{"compound": "reaction C2H5(a) → C2H4(a) + H(a) on RhSi(011) in the MnP structure with Si termination (axes b < a < c)", "method": "rev-vdW-DF2", "remark": "not checked against measurements", "reaction energy for separately adsorbed reactants and products [eV]": 0.59}
{"compound": "dissociation of adsorbed BN into adsorbed B and N on Rh(111)", "method": "RPBE//rev-vdW-DF2", "remark": "not checked against measurements", "reaction energy for separately adsorbed reactants and products [eV]": -0.18}
{"compound": "hydroxylated monoclinic ZrO2(-111) with 4.5 bridging OH/nm²", "system": "reaction OH* + MeSO3H → O3SMe* + H2O (surface group's replacement), 1.33 nm² cell", "method": "HSE06-D3(BJ)//r2SCAN+rVV10", "remark": "not checked against measurements; the product isn't quite the equation's", "reaction energy ΔE, separated reactants → separated products [eV]": -1.90, "energy of the adsorbed products relative to the separated reactants, before desorption [eV]": -2.21, "ΔE_des of the gaseous product [eV]": 0.32}
{"compound": "amorphous Ta2O5 with 4.7 OH per nm²", "system": "reaction O-H* + Ru(dmbd)(CO)3 → O-Ru(CO)3(dmbd·H)* (Ru(dmbd)(CO)3 = tricarbonyl(2,3-dimethylbutadiene)ruthenium), 1.27 nm² cell", "method": "rev-vdW-DF2//r2SCAN+rVV10", "remark": "not checked against measurements; one patch of a glass that a learned potential made; the slab has a lower form", "energy change from isolated reactants to adsorbed products, surface annealed [eV]": -1.00}
{"compound": "the reaction H2* → 2 H* on Al-terminated RuAl(100) precovered with 14.9 F per nm²", "system": "1.07 nm² cell", "method": "RPBE//rev-vdW-DF2", "remark": "not checked against measurements; the surface itself rearranges", "reaction energy for separately adsorbed reactants and products [eV]": -0.42}
{"compound": "bond-breaking step that turns adsorbed CH3CH2CH2 into adsorbed CH3CHCH2 plus hydrogen adatom on Al/Sc-terminated Al3Sc(111)", "method": "RPBE//rev-vdW-DF2", "remark": "not checked against measurements", "reaction energy for separately adsorbed reactants and products [eV]": 0.30}
{"compound": "phosphosilicate glass with one P to eight Si (modelled as Si32P4O74)", "system": "reaction Si-O + HF → Si-F + H-O of one molecule with one Si-O bond, at one 1.62 Å bond picked as typical, with the attacked Si bonded to 4 O, and the leaving O to 2 Si at an angle of 148° to the bond", "method": "rev-vdW-DF2 on r2SCAN+rVV10 geometries", "remark": "the same calculation in r2SCAN+rVV10 missed its lab check on reaction energies; the glass is a bond-switching model", "overall reaction energy from the free gas molecule and guest-free glass to the product (negative if downhill) [eV]": 0.20}
{"compound": "bare α-Al2O3(0001)", "system": "etch step (*F)2(*O)3AlF → the surface without it + AlF3(g) (AlF3 leaving; once the site has reacted with 3 HF), 1.37 nm² cell", "method": "rev-vdW-DF2//r2SCAN+rVV10", "remark": "not checked against measurements; other bonds change too", "reaction energy including product desorption [eV]": 5.51, "energy change on desorption of the gaseous product [eV]": 4.33}
{"compound": "reaction Mo(C6H6)* → Mo(cyclo[CCHCHCHCHCH])* + H* on Mo(321)", "method": "r2SCAN+rVV10//rev-vdW-DF2", "remark": "this method puts whole depositions too far uphill", "reaction energy for separately adsorbed reactants and products [eV]": -0.45}
{"compound": "β-Si3N4(0001) with 6.0 OH and 6.0 NH per nm²", "system": "etch step (*N)2(*NH)Si(OH) + HF(g) + HF(g) → (*N)2(*NH)SiF + HF(g) + H2O(g) (HF replacing OH, with a second HF as the proton's relay), 1.50 nm² cell", "method": "r2SCAN+rVV10", "remark": "not checked against measurements; the surface is metastable, as it has a lower form", "overall reaction energy (isolated reactants to isolated products) [eV]": -0.33}
{"compound": "amorphous InGaZnO4 with 6.9×10¹⁴ OH/cm²", "system": "reaction O-H* + Hf(NMe2)4 → O-Hf(NMe2)3* + HNMe2 (Hf(NMe2)4 = tetrakis(dimethylamido)hafnium) at a full inhibitor layer of butanethiol (bound by BuSH + OH* → C4H9S* + H2O; 5.2 per nm²), less one molecule per cell,, 1.16 nm² cell", "method": "r2SCAN+rVV10", "remark": "not checked against measurements; a surface atom is drawn up, over an unknown barrier; one patch of a glass that a learned potential made; the slab has a lower form", "reaction energy to the adsorbed products, relative to the separated reactants [eV]": 0.08, "overall reaction energy, separated reactants to separated products [eV]": -0.07}
{"compound": "loss of one H atom from adsorbed AlH3Cl to the Ru(0001) surface, leaving AlH2Cl* and H*", "method": "RPBE//rev-vdW-DF2", "remark": "this method puts whole depositions too far uphill", "reaction energy for separately adsorbed reactants and products [eV]": 0.01}
{"compound": "pristine wurtzite ZnO(10-10)", "system": "etch step *Zn + *OH + HCl(g) → *Zn-Cl + H2O(g) (HCl turning OH into H2O; once the site has reacted with 1 HCl), 1.34 nm² cell", "method": "rev-vdW-DF2//r2SCAN+rVV10", "remark": "not checked against measurements", "overall reaction energy (isolated reactants to isolated products) [eV]": -0.28}
{"compound": "CCCCC* dissociation into CCCC* and C* on Ir(111)", "method": "RPBE//rev-vdW-DF2", "remark": "not checked against measurements", "reaction energy for separately adsorbed reactants and products [eV]": -0.06}
{"compound": "amorphous Si28B24N54C8H10 cell representing SiBCN with 8 at.% H", "system": "reaction B-C + NH3 → B-NH2 + H-C of one molecule with one B-C bond, at one 1.64 Å bond picked for a low transition state and for a low product, with the attacked B bonded to 1 N and 2 C, and the leaving C to 2 B and 2 Si at angles of 91°, 117° and 121° to the bond", "method": "PBE0-D3(BJ) on r2SCAN+rVV10 geometries", "remark": "the same calculation in r2SCAN+rVV10 missed its lab check on reaction energies; the glass is a bond-switching model; this glass's gap and easiest reactions may be those of defects", "overall reaction energy from the free gas molecule and guest-free glass to the product (negative if downhill) [eV]": -2.10}
{"compound": "reaction Mo(N(CH3)2)4(NH)* → Mo(N(CH3)2)3(NH)* + N(CH3)2* on Mo/N-terminated β-Mo2N(001)", "method": "RPBE//rev-vdW-DF2", "remark": "this method puts whole depositions too far uphill", "reaction energy for separately adsorbed reactants and products [eV]": -1.31}
{"compound": "Si0.5Ge0.5(100)-(2×1), with one Cl on each dimer atom", "system": "reaction SiH3Me → SiH2Me* + H* (SiH3Me = methylsilane), 1.22 nm² cell", "method": "optB88-vdW//r2SCAN+rVV10", "remark": "not checked against measurements; one random arrangement of the alloy", "reaction energy to the adsorbed products, relative to the separated reactants [eV]": 0.31}
{"compound": "the reaction Ni(acac)* → Ni(CH3C(O)CHC(CH2)O)* + H* on Ni(111)", "system": "acac: acetylacetonate", "method": "r2SCAN+rVV10//rev-vdW-DF2", "remark": "this method puts whole depositions too far uphill", "reaction energy for separately adsorbed reactants and products [eV]": -0.41}
{"compound": "bare cubic TaN(100), distorted", "system": "etch step HCl(g) → Cl (on 1 Ta) + H (on 1 N) (HCl splitting its H-Cl bond, starting over Ta and N), 1.54 nm² cell", "method": "rev-vdW-DF2//r2SCAN+rVV10", "remark": "not checked against measurements; its electronic state is in doubt; the ideal slab's distortion is peculiar to this cell", "reaction energy ΔE_r from the isolated reactants to the product [eV]": -1.99}
{"compound": "otherwise uncovered silicon (001) surface with 2×1 periodicity", "system": "reaction Al(CH3)2* → AlCH3* + CH3* (decomposition of an adsorbed fragment; the group's CH3 moves to a surface Si atom that is three or more bonds from its site, and its Al atom bonds to a surface Si atom that is two bonds from its site) at the two atoms of one dimer (Si-Al(CH3)2 and Si-CH3), 2.36 nm² cell", "method": "rev-vdW-DF2//r2SCAN+rVV10", "remark": "not checked against measurements; a state with two lone dangling bonds may have a lower, spin-polarized form; the surface rearranged as it relaxed", "energy of the products relative to the reactants [eV]": -0.74}
{"compound": "loss of one H atom from adsorbed CH3CH(CH2)NC(CH3)NCH(CH3)CH3 to the Co(0001) surface, leaving CH3CH(CH)NC(CH3)NCH(CH3)CH3* and H*", "method": "r2SCAN+rVV10//rev-vdW-DF2", "remark": "not checked against measurements", "reaction energy for separately adsorbed reactants and products [eV]": 0.06}
{"compound": "SiH2I* dissociation to SiHI* and H* on C54-phase TiSi2(131) with mixed Si/Ti termination (indexed with a < b < c)", "method": "optB88-vdW//rev-vdW-DF2", "remark": "not checked against measurements", "reaction energy for separately adsorbed reactants and products [eV]": -0.14}
{"compound": "reaction Al(N(CH3)2)2(EtCp)* → Al(N(CH3)2)2* + (EtCp)* on Al/Co-terminated CoAl(110)", "method": "optB88-vdW//rev-vdW-DF2", "remark": "this method puts whole depositions too far uphill", "reaction energy for separately adsorbed reactants and products [eV]": -0.27}
{"compound": "amorphous SiO2 with 4.1×10¹⁴ OH/cm²", "system": "reaction O-H* + Si(nPr)Cl3 → O-Si(nPr)Cl2* + HCl (Si(nPr)Cl3 = trichloro(propyl)silane), 1.45 nm² cell", "method": "HSE06-D3(BJ)//r2SCAN+rVV10", "remark": "not checked against measurements; one patch of a glass that a learned potential made; the slab has a lower form", "reaction energy to the adsorbed products, relative to the separated reactants [eV]": -1.06, "overall reaction energy, separated reactants to separated products [eV]": -0.58, "overall reaction energy, separated reactants to separated products (annealed surface) [eV]": -0.76, "gaseous product desorption energy [eV]": 0.49}
{"compound": "Si36N22C28H54 model of a-SiCN:H at 39 at% H", "system": "reaction Si-CH3 + HBr → Si-Br + CH4 of one molecule with one Si-CH3 bond, at one 1.88 Å bond picked for a low transition state, with the attacked Si bonded to 1 N and 3 C, and the leaving C to 3 H and 1 Si at angles of 106°, 112° and 116° to the bond", "method": "r2SCAN on r2SCAN+rVV10 geometries", "remark": "the same calculation in r2SCAN+rVV10 missed its lab check on reaction energies; the glass is a bond-switching model", "ΔE_rxn (vs. free molecule + empty glass, by-product removed to the gas phase, negative = favourable) [eV]": -1.09}
{"compound": "bond-breaking step that turns adsorbed Al(C2H5)F into adsorbed Al(C2H5) plus fluorine adatom on Al/Ir-terminated IrAl(110)", "method": "RPBE//rev-vdW-DF2", "remark": "this method puts whole depositions too far uphill", "reaction energy for separately adsorbed reactants and products [eV]": 0.69}
{"compound": "the reaction SiBr3CH3* → SiBr2CH3* + Br* on W(110)", "method": "r2SCAN+rVV10//rev-vdW-DF2", "remark": "not checked against measurements", "reaction energy for separately adsorbed reactants and products [eV]": -2.88}
{"compound": "bare TiN(100)", "system": "reaction [C6H6N]* + Zr(NMe2)4 → NMe2* + [C6H6N]Zr(NMe2)3* (Zr(NMe2)4 = tetrakis(dimethylamido)zirconium) at a full inhibitor layer of aniline (bound by aniline → C6H6N* + ½ H2; 4.5 per nm²), less one molecule per cell,, 1.78 nm² cell", "method": "r2SCAN+rVV10", "remark": "not checked against measurements; a product has no bond to the surface, and might desorb; other bonds change too", "reaction energy to the adsorbed products, relative to the separated reactants [eV]": -0.05}
{"compound": "the reaction CHOH* → CH* + OH* on Si-terminated Mo3Si(110)", "method": "optB88-vdW//rev-vdW-DF2", "remark": "not checked against measurements", "reaction energy for separately adsorbed reactants and products [eV]": -0.98}
{"compound": "Cu2O(100) slab with 5.6 bridge-bonded OH per nm² (native Cu oxide model)", "system": "reaction RuCpEt(CO)2 → C9H9O2Ru* + H* (by C-H scission; RuCpEt(CO)2 = dicarbonyl(cyclopentadienyl)(ethyl)ruthenium), 1.43 nm² cell", "method": "optB88-vdW//r2SCAN+rVV10", "remark": "not checked against measurements", "energy change from isolated reactants to adsorbed products, surface annealed [eV]": -0.68}
{"compound": "Cu(100) with a terrace I coverage of 1.0 nm⁻²", "system": "etch step *Cu + *I → CuI(g) (the Cu is an adatom, and takes I from the terrace), 1.01 nm² cell", "method": "r2SCAN+rVV10", "remark": "not checked against measurements", "reaction energy including product desorption [eV]": 3.65, "reaction energy to the adsorbed products, before desorption [eV]": 0.08, "energy change on desorption of the gaseous product [eV]": 3.57}
{"compound": "decomposition of adsorbed cyclo[CH2CH2CH2CH2CHCH] to adsorbed cyclo[CH2CH2CH2CHCHCH] and adsorbed H on Si-terminated tetragonal WSi2(112)", "method": "r2SCAN+rVV10//rev-vdW-DF2", "remark": "not checked against measurements", "reaction energy for separately adsorbed reactants and products [eV]": -0.09}